Simulation summary

perovskite SrTiO3 with 3 Sn for Ti in 8 formula units (one quasi-random cell, stress-free, space group P1, pseudocubic axes a ≤ b ≤ c, single domain at 0 K and fixed strain) was studied in r2SCAN+rVV10 with PBEsol's Born charges and ε∞ (remark: this method missed its lab check; functionals disagree on how polar it is; seems to include a switch that may be irreversible; the cell is polar, so this may be a frozen ferroelectric's response; omits the quantum motion that keeps real SrTiO3 non-polar), where its permittivity between fields of ±1 MV/cm (along b) equals 141, its polarization induced by 1 MV/cm (along b, in the stiffer sense) equals 6.07 μC/cm², its energy density stored at 1 MV/cm (along b, in the stiffer sense) equals 2.60 J/cm³, its polarization induced by 1 MV/cm (along b, in the softer sense) equals 18.76 μC/cm² and its energy density stored at 1 MV/cm (along b, in the softer sense) equals 3.05 J/cm³.